DFT results

* (11-20)-oriented delafossite CoPdO2 surface (R-3m, #166), 4.2 Å film: LDA average DOS within approximately ±0.2 eV of the Fermi level 0.843 states/eV per atom